Computed values

r2SCAN predicts that cobalt on the palladium site (10-fold site) in CaPd₁₂ in P6/mmm (on 1 of 36 sublattice sites) has a substitution energy of -0.15 eV.